DFT results

| crystal | symmetry | system | method | remark | result | observed |
|---|---|---|---|---|---|---|
| NiLa$_{2}$O$_{4}$ | Fmmm, #69 | +4.5% [110]/[001] shear strain | PBE | doubtful | hole mass (harmonic mean over directions) 0.528 m_e | - |
| Ta$_{2}$LiNaO$_{6}$ | R3, #146 | - | PBE | - | hole mass (harmonic mean over directions) 2.788 m_e | - |
| Ca$_{2}$Rb$_{3}$Cl$_{7}$ | I4/mmm, #139 | - | mBJ | doubtful | hole mass (harmonic mean over directions) 3.362 m_e | - |
| BiTaC2 | P63mc | on the lattice of BiVC2 | PBE+D3(BJ) | doubtful | hole mass (harmonic mean over directions) 0.274 m_e | - |
| CaNa$_{2}$SiO$_{4}$ | I$\bar{4}$2m, #121 | - | r²SCAN+rVV10 | - | hole mass (harmonic mean over directions) 3.960 m_e | - |
| ZrSi$_{4}$GeN$_{8}$ | I$\bar{4}$, #82 | +1.6% biaxial (001) strain at constant perpendicular cell length | r2SCAN | doubtful | hole mass (harmonic mean over directions) 2.079 m_e | - |
| ZrS$_{2}$ | P2$_{1}$/c, #14 | -1.6% (010) biaxial strain | PBEsol | - | hole mass (harmonic mean over directions) 0.424 m_e; energy relative to the unstrained cell 3.076 meV/atom; mean in-plane stress, positive in tension -1.370 GPa | - |
| ordered Ge$_{1.5}$Si$_{1.5}$N$_{4}$ | R3, #146 | -4.5% biaxial (0001) strain at constant perpendicular cell length | PBEsol | - | hole mass (harmonic mean over directions) 1.242 m_e; energy relative to the unstrained cell 81.09 meV/atom; mean in-plane stress, positive in tension -29.38 GPa | - |
| cubic SnCsBr$_{3}$ | Pm$\bar{3}$m, #221 | - | LAK | - | hole mass (harmonic mean over directions) 0.090 m_e | - |
| AlB$_{3}$N$_{2}$P$_{2}$ | R3m, #160 | - | BLYP | - | hole mass (harmonic mean over directions) 0.432 m_e | - |
| HfTiO4 | I-4m2 | - | LDA | - | hole mass (harmonic mean over directions) 2.480 m_e | - |
| zircon-type ScPO$_{4}$ | - | +1% (001) biaxial strain | PBEsol | - | hole mass (harmonic mean over directions) 2.432 m_e; energy relative to the unstrained cell 1.342 meV/atom; mean in-plane stress, positive in tension 2.459 GPa | - |
| ordered Ge$_{0.2}$Si$_{0.8}$C | I$\bar{4}$m2, #119 | - | PBE | - | hole mass (harmonic mean over directions) 0.471 m_e | - |
| Cd3ZnSe4 | Cm | -1% biaxial strain in the (010) plane | GLLB-SC | - | hole mass (harmonic mean over directions) 0.280 m_e | - |
| hexagonal InGaO3 | P63/mmc | -2% biaxial strain in the (0001) plane | mBJ | - | hole mass (harmonic mean over directions) 2.124 m_e | - |
| GeSi5N8 | Pm | +1.5% biaxial strain in the (001) plane | PBE | - | hole mass (harmonic mean over directions) 1.078 m_e; energy relative to the unstrained cell 6.406 meV/atom; mean in-plane stress, positive in tension 6.192 GPa | - |
| beta-quartz SiO$_{2}$ | - | +1% [1$\bar{1}$00] uniaxial strain | GLLB-SC | doubtful | hole mass (harmonic mean over directions) 3.128 m_e | - |
| Al$_{4}$Zn$_{3}$Mg$_{3}$N$_{8}$ | C2, #5 | - | r2SCAN | doubtful | hole mass (harmonic mean over directions) 1.162 m_e | - |
| ordered W$_{0.5}$Mo$_{0.5}$Te$_{2}$ | Pmma, #51 | - | rVV10 | doubtful | hole mass (harmonic mean over directions) 1.465 m_e | - |
| ZrPbO$_{2}$Se | P4/mmm, #123 | under 20 GPa pressure | PBE | doubtful: the cells may differ in a second way, such as a distortion that only some of them made, so their differences needn't come from the stated change | hole mass (harmonic mean over directions) 0.118 m_e | - |
| Sr2SnS4 | Ama2 | -1.2% biaxial strain in the (010) plane | PBEsol | doubtful | hole mass (harmonic mean over directions) 0.741 m_e | - |
| Hf$_{2}$PbBaO$_{6}$ | P4/mmm, #123 | +1.8% [100]/[001] shear strain | r2SCAN | doubtful | hole mass (harmonic mean over directions) 1.576 m_e | - |
| Ti$_{2}$ZrPb$_{3}$O$_{9}$ | Pmm2, #25 | - | PBEsol | doubtful | hole mass (harmonic mean over directions) 0.508 m_e | - |
| ordered Mg$_{0.4}$Zn$_{0.6}$O | R3m, #160 | - | PBEsol+D3 | - | hole mass (harmonic mean over directions) 0.823 m_e; shear modulus (Hill average) 36.73 GPa; Young's modulus (Hill average) 101.4 GPa; elastic constant C11 216.1 GPa; elastic constant C12 117.1 GPa | - |
| Pb$_{3}$SSe$_{2}$ | P$\bar{3}$m1, #164 | - | PBE | doubtful | hole mass (harmonic mean over directions) 0.126 m_e | - |
| KH$_{2}$PO$_{3}$S | Cm, #8 | +1% (100) biaxial strain | rSCAN | - | hole mass (harmonic mean over directions) 7.078 m_e | - |
| GaYO$_{3}$ | R32, #155 | - | r2SCAN | doubtful | hole mass (harmonic mean over directions) 1.998 m_e | - |
| SiS$_{2}$ | P6$_{2}$22, #180 | - | r2SCAN | - | hole mass (harmonic mean over directions) 0.961 m_e | - |
| sulvanite VCu$_{3}$S$_{4}$ | P$\bar{4}$3m, #215 | - | PBEsol | - | hole mass (harmonic mean over directions) 0.693 m_e | - |
| ZrAl$_{2}$CaO$_{6}$ | P4/mmm, #123 | - | PBEsol | - | hole mass (harmonic mean over directions) 0.766 m_e | - |
| BC8 C | - | - | PBEsol | - | hole mass (harmonic mean over directions) 0.484 m_e | C (diamond, Fd-3m): hole mass 1.1 m_e (single crystal, 1e+16 carriers per cm³, 300 K, type IIb, p-type, optical) |
| ordered AlAs$_{0.5}$Sb$_{0.5}$ | F$\bar{4}$3m, #216 | - | PBE | - | hole mass (harmonic mean over directions) 0.192 m_e | - |